Calculated properties

| compound | space group | case | functional | remark | result |
|---|---|---|---|---|---|
| wurtzite-phase Al$_{0.67}$Sc$_{0.33}$N(0001) layer between two platinum (111) contacts held at the same potential | - | 8 cation planes thick, ordered alloy with zigzag chains of the rarer cation, fcc Pt strained to fit the film, single domain, with 1/3 O added for each outermost cation at its top interface, polarized toward the top interface, planes counted from the interface that the polarization points away from | r2SCAN+rVV10 | not checked against measurements; an interface reacted | out-of-plane polar cation-anion offset in cation plane 1 0.41 Å; out-of-plane polar cation-anion offset in cation plane 2 0.48 Å; out-of-plane polar cation-anion offset in cation plane 3 0.48 Å; out-of-plane polar cation-anion offset in cation plane 4 0.48 Å; out-of-plane polar cation-anion offset in cation plane 5 0.48 Å; out-of-plane polar cation-anion offset in cation plane 6 0.47 Å |
| zinc blende Al0.67Sc0.33N with As on 2.08% of the anion sites | - | stress-free, one quasi-random Al32Sc16N47As cell | HSE06 on r2SCAN+rVV10 geometries | this method missed its lab check | theoretical band gap (counting any defect levels) 3.06 eV |
| aqueous cleavage of the Si-H bond of Si-H on the dimer of a nine-atom cage cut from Si(100) and capped with H (a cluster model of silicon) by OH⁻ with N(CH3)4⁺ | - | associative alternative to the most favorable pathway found, 1 M etchant as a preformed complex, 3 added explicit waters | ωB97M-V/C-PCM//B3LYP-D4 | this method missed its lab check | Gibbs energy barrier at 25 °C (largest rise from the reactants or any minimum reached first) 64.5 kJ/mol |
| HfO2 | Pca21 | Ta on Hf's site next to Zr on Hf's site, charge 0, spin 1/2, about C1 symmetry, nucleus: Zr with 7 O at 2.04 to 2.28 Å, part of the defect, 3.77 Å from the atom with the most spin | r2SCAN on HSE06 geometries | not checked against measurements; the electron may be partly the host's own | quadrupole coupling eQVzz/h of ⁹¹Zr 18.0 MHz |
| 4H polytype of SiC (P6₃mc) in which manganese occupies 1.56% of the silicon sites (7.6×10²⁰ dopants per cm³) | - | ordered array of neutral impurities on quasi-cubic (k) sites, 4 nearest-neighbor C, pure host's r2SCAN lattice, local symmetry 3m, spin-orbit coupling neglected | TASK on r2SCAN geometries | not checked against measurements; another form is close in energy, and other methods may prefer it; one dopant per cell can't show mixed charge states | number of free carriers per dopant in the host's bands 0.00 |
| unsupported w-ZnO(0001) film (P6_3mc, 6 cation layers) | - | 2×2 slab, positive and negative faces covered with NH$_2$⁻ and H⁺, respectively, at 3 per 36 Å² each | r2SCAN+rVV10 | not checked against measurements; the relaxation didn't fully converge | change from the bulk in the spacing between cation layers 1 and 2 (counted from the polarization's positive face) 3.9 %; change from the bulk in the spacing between cation layers 2 and 3 (counted from the polarization's positive face) 1.5 %; change from the bulk in the spacing between cation layers 3 and 4 (counted from the polarization's positive face) 1.4 %; change from the bulk in the spacing between cation layers 4 and 5 (counted from the polarization's positive face) 1.4 %; change from the bulk in the spacing between cation layers 5 and 6 (counted from the polarization's positive face) 1.7 % |
| hexagonal La$_2$O$_3$ | - | vanadium replacing La, charge 0, spin 1, about C3v symmetry, nucleus: La with 7 O at 2.34 to 2.73 Å, 3.39 Å from the atom with the most spin, mean of 3 alike | PBEsol on HSE06 geometries | hardly checked against measurements for such a metal; the isotropic part lacks core polarization | isotropic ¹³⁹La hyperfine coupling a 16.2 MHz; axial ¹³⁹La hyperfine coupling b (A∥ = a + 2b) 0.43 MHz |
| β-Si3N4 | P63/m | Pd on Si's site, charge -2, spin 1, about Cs symmetry, nucleus: Pd with 4 N at 2.03 to 2.06 Å, part of the defect and with the most spin | r2SCAN on HSE06 geometries | transition-metal guests' couplings missed their lab check; the orbital term is left out, and may be large | isotropic ¹⁰⁵Pd hyperfine coupling a 56.9 MHz; axial ¹⁰⁵Pd hyperfine coupling b (A∥ = a + 2b) -9.88 MHz |
| amorphous InGaZnO$_4$ with 6.9 OH groups/nm² | - | N atom (bonded to 2 C and Si) of intact adsorbed SiH2(NEt2)2, coverage = 0.43/nm2 | r2SCAN ΔSCF on r2SCAN+rVV10 geometries | its lab check passed, but had no case like this; one small patch, and a learned potential made the glass; the surface is metastable, as it has a lower form; at best metastable, as a reacted form is lower; a bond of the surface opens | core-level N 1s binding energy (from the vacuum level of the adsorbate-free surface, calibrated to one measured line) 402.48 eV |
| ordered Mg$_{0.5}$Zn$_{0.5}$Se | P$\bar{4}$m2 | Pd replacing Mg ($\mathrm{Pd_{Mg}}$), ordered alloy | HSE06 | less sure for a partly filled d or f shell; the host's gap may be too narrow | transition level above valence band (+1/0) 0.61 eV; transition level below conduction band (+1/0) 2.33 eV; transition level above valence band (0/-1) 1.60 eV; transition level below conduction band (0/-1) 1.35 eV |
| amorphous HfO2 on amorphous InGaZn4O7 | - | In atom (bonded to 5 O at 2.04 to 2.32 Å; 3.1 Å from the defect's centre; 0.5 Å into the amorphous InGaZn4O7 from the interface) at an O vacancy (charge +2; 2.0 Å into the amorphous InGaZn4O7 from the interface) in a stack | r2SCAN ΔSCF on HSE06 geometries | atoms' shifts narrowly missed their lab check; one small model of the interface; includes a wider rearrangement of the stack; atoms move off their sites | core-level In 3d binding-energy shift (relative to the same atom without the defect) 0.57 eV |
| diamond (C) | - | substitutional Ag ($\mathrm{Ag_{C}}$), total magnetic moment 1 μB for q = +2 and 2 μB for q = +1 | HISS | the spin is unsure | mass-weighted displacement ΔQ between the charge states (+2/+1) 1.30 amu^½ Å; largest displacement of an atom between the charge states (+2/+1) 0.11 Å |
| α-quartz SiO2 | P3221 | C on Si's site next to a vacancy of O, net spin 0 μB at charge 0 and 1 μB at charge -1, in a metastable form at charge -1 | r2SCAN | such energies were too low in their lab check | vertical photoionization energy (electron release from charge -1) 2.43 eV; vertical emission energy if radiative (hole capture at charge -1) 4.17 eV |
| Ru(dmbd)(CO)3 adsorbed on Ru(10-15) precovered with 5.9 CO per nm² | - | 1.69 nm² cell, dmbd: 2,3-dimethylbutadiene | rev-vdW-DF2 | - | shortest bond from adsorbate Ru to surface Ru 2.68 Å; shortest bond from adsorbate C to surface Ru 2.03 Å; shortest bond from adsorbate O to surface Ru 2.22 Å; longest C-C bond length within the adsorbate 1.51 Å; longest Ru-C bond length within the adsorbate 2.23 Å; longest C-O bond length within the adsorbate 1.23 Å |
| the gas-phase reaction FeCp2 + HF → FeCpF + CpH | - | - | transition-state theory on CCSD(T)//PBE0-D3(BJ) | not checked against measurements; a large T1 diagnostic; the products need a change of spin; the barrier from the reactants' complex may be much higher | log10 of the rate per molecule in s⁻¹ under 100 Pa of the co-reactant (200 °C) -20.8 |
| amorphous InZnO_x (In/Zn = 1/5) | - | O atom (bonded to 4 Zn; 3.02 Å from the defect) at two interstitial H from a split H2 (charge 0; as one H on metal and a hydroxyl; the metals nearest to either H are Zn at 1.7 Å, Zn at 1.7 Å, Zn at 2.3 Å, Zn at 2.4 Å and Zn at 2.6 Å) | LAK on r2SCAN geometries | such values missed their lab check; a learned potential made the glass | quadrupole coupling C_Q of ¹⁷O 2.79 MHz |
| reaction TaH3(NH3)Cp2* → TaH2(NH3)Cp2* + H* on N-terminated ε-TaN(10-11) | - | - | harmonic transition-state theory on r2SCAN+rVV10//rev-vdW-DF2 | the same calculation in rev-vdW-DF2 missed its lab check on barriers; an adsorbate's ring lies on the surface, and has nearly left its metal; a lower path, on which other bonds change too, may exist | log10 of the forward rate constant in s⁻¹ (200 °C) 8.5; log10 of the forward rate constant in s⁻¹ (300 °C) 9.3; log10 of the forward rate constant in s⁻¹ (400 °C) 9.9; log10 of the backward rate constant in s⁻¹ (300 °C, per site at unit coverages) -4.2 |
| c-Si | - | Cr–Sn defect pair ($\mathrm{Cr_{i}}$–$\mathrm{Sn_{Si}}$), charge +1, spin 5/2, about C2v symmetry, nucleus: Si with 4 Si at 2.33 to 2.35 Å, 4.8 Å from the atom with the most spin, mean of 2 alike | r2SCAN on HSE06 geometries | - | net spin on the atom (in its Voronoi cell) 0.009 electrons |
| F diffusion along the Σ5 (001) twist grain boundary in fcc Rh | - | - | PBEsol | the same calculation in r2SCAN missed its lab check | activation energy including any defect formation (along [310]) 1.44 eV; activation energy including any defect formation (along [-130]) 1.45 eV; activation energy in the easiest direction minus the bulk's -1.02 eV; activation energy in the easiest direction minus the bulk's, plus the segregation energy -2.37 eV |
| SiH$_3$Cl* on Si-terminated TaSi$_2$(10$\bar{1}$2) precovered with 11.8 Si*/nm² | - | surface cell area 1.53 nm² | r2SCAN+rVV10//rev-vdW-DF2 | the same calculation in rev-vdW-DF2 missed its lab check on clean surfaces | adsorption energy (negative if bound) -0.42 eV |
| wurtzite AlN | P6$_3$mc | vacancy–Ca defect pair ($\mathrm{V_{N}}$–$\mathrm{Ca_{Al}}$), charge -1, spin 1/2, about C1 symmetry, nucleus: N with 4 Al at 1.88 Å, 1.88 Å from the atom with the most spin | PBEsol on HSE06 geometries | - | isotropic ¹⁴N hyperfine coupling a 15.2 MHz; axial ¹⁴N hyperfine coupling b (A∥ = a + 2b) 1.58 MHz; quadrupole coupling eQVzz/h of ¹⁴N -0.11 MHz; net spin on the atom (in its Voronoi cell) 0.036 electrons |
| VN | Fm$\bar{3}$m | cleavage along the (110) plane, separated between two adjacent mixed V–N layers, originally 1.45 Å apart | r2SCAN+rVV10 on r2SCAN geometries | not checked against measurements; in r2SCAN the structure is unstable, or nearly so, even before it's strained; r2SCAN probably overstates the clean faces' magnetism | peak traction (in rigid separation, estimated at r2SCAN's peak opening) 43.9 GPa |
| Mo | Im-3m | H-S pair (interstitial H and S on Mo's site), 108-site supercell, 3.76 Å apart, sharing 1 host neighbour, H beside 4 Mo | r2SCAN | - | displacement of S off the lattice site 0.25 Å |
| GeO$_2$ in the amorphous state | - | reaction Ge-O + HCl → Ge-Cl + H-O of one molecule with one Ge-O bond, one bond chosen as representative, 1.74 Å long, coordination 4 O at the attacked Ge and 2 Ge at the leaving O, angle at that O 127° | r2SCAN+rVV10 | a learned potential made the glass | zero-point correction to the energy of the molecule beside the bond before it reacts (relative to the free gas and the empty glass) 0.04 eV |